DFT results

| crystal | case | theory | number of surviving N vacancies | number of surviving O vacancies | number of surviving Si vacancies | final N$_{int}$ + N$_{off}$-site + N$_{antisite}$ | number of replacement atoms (excluding antisites) | distance between the initial and final positions of the primary knock-on atom (PKA) [Å] |
|---|---|---|---|---|---|---|---|---|
| disilicon dinitride oxide | struck O lattice atom, sinoite structure, axes c < b < a, bonded to 2 Si, 200-atom cell at 0 K, kicked about 3° off [100], 18° from pointing at a bonded neighbour, on a line that passes 0.5 Å from the Si atom 1.6 Å ahead, one trajectory after a recoil of 35.7 eV | r²SCAN molecular dynamics | 0.00 | 1 | 0.00 | 1 | 0.00 | 2.8 |